Task: estimate the r²SCAN result for fluorine at the coincidence-lattice interface between the (111) face of Cu and the (0001) face of Ti (one solute atom per 0.66 nm², matched at 4:3 surface cells, rotated by 30°, Ti strained by -0.6% and -0.6%) (remark: not checked against measurements; an idealized interface, with no sites tried inside the Ti; the conductor would break within itself first).
Answer: E(solute on Ti fracture surface) − E(substitutional solute in bulk Cu) -4.94 eV